Simulation summary

Calculations on K2CdBr4 (P21) with r2SCAN+rVV10 yield a formation energy of -1.56 eV per atom. With DFT (r2SCAN), we obtain for Zr2Ti5Co2Rh (P4/mbm) a formation energy of -0.33 eV per atom.